With r2SCAN meta-GGA, we obtain for TaN in P-6m2 (WC prototype, fully relaxed shear in the (11-22)[11-2-3] slip system) a relative change in shear-plane spacing at 1.4% shear strain of 0.1 %, a relative change in shear-plane spacing at 3.5% shear strain of 0.3 %, a relative change in shear-plane spacing at 7% shear strain of 0.8 %, a relative change in shear-plane spacing at 10.5% shear strain of 1.4 %, a relative change in shear-plane spacing at 14% shear strain of 2.3 % and a relative change in shear-plane spacing at 17.5% shear strain of 3.5 %. With r2SCAN meta-GGA, we obtain for an ordered alloy with As substituting for 1 of 8 Si atoms in Si in Fd-3m (cell formula Si7As, SG P-43m, charge 0, shear plane (111), shear direction [11-2], other σij = 0) a relative change in shear-plane spacing at 1.4% shear strain of 0.0 %, a relative change in shear-plane spacing at 3.5% shear strain of 0.2 %, a relative change in shear-plane spacing at 7% shear strain of 0.6 %, a relative change in shear-plane spacing at 10.5% shear strain of 0.9 %, a relative change in shear-plane spacing at 14% shear strain of 1.2 % and a relative change in shear-plane spacing at 17.5% shear strain of 1.3 %. Calculations on SiC in P6_3mc (polytype 4H, balanced biaxial tensile strain parallel to (10-10), thickness free to relax) with r2SCAN meta-GGA yield an out-of-plane strain at 12% biaxial strain of -2.5 % and an out-of-plane strain at 14% biaxial strain of -2.8 %. With r2SCAN meta-GGA, we obtain for NiAl in Pm-3m (under (112)[-1-11] shear, all other stress components relaxed) a relative change in shear-plane spacing at 1.4% shear strain of 0.3 %, a relative change in shear-plane spacing at 3.5% shear strain of 0.8 %, a relative change in shear-plane spacing at 7% shear strain of 1.7 %, a relative change in shear-plane spacing at 10.5% shear strain of 2.5 %, a relative change in shear-plane spacing at 14% shear strain of 3.4 % and a relative change in shear-plane spacing at 17.5% shear strain of 4.2 %.